Simulation summary

| compound | symmetry | system | method | remark | result |
|---|---|---|---|---|---|
| Ca | Im-3m | r2SCAN structure | PBEsol + Boltzmann transport with a constant relaxation time | the same calculation in r2SCAN missed its lab check on Hall coefficients for a constant mean free path; the lattice has imaginary phonons at 295 K in one or more functionals | ordinary low-field Hall coefficient R$_{H}$ at 295 K (negative for electrons) 1.94 ×10⁻¹⁰ m³/C |
| Co (0001), bare | - | reaction [C6H5N]H* + Hf(NMe2)4 → [C6H5N]Hf(NMe2)3* + HNMe2 (Hf(NMe2)4 = tetrakis(dimethylamido)hafnium) at a full inhibitor layer of aniline (bound by aniline → C6H6N* + ½ H2; 2.0 per nm²), less one molecule per cell,, supercell area 1.47 nm², p$_{gas}$ = 10 Pa | transition-state theory on rev-vdW-DF2//r²SCAN+rVV10 | not checked against measurements; with estimated vibrations | Arrhenius E$_{a}$ of the reaction from the adsorbed state at 250 °C 0.61 eV; log10 of the first-order rate constant for reaction of the adsorbed species, in s⁻¹, at 250 °C 4.0; lg(k$_{rev}$/s⁻¹), T = 250 °C 4.8; log10 γ (γ = reaction probability per collision) at 250 °C -6.1 |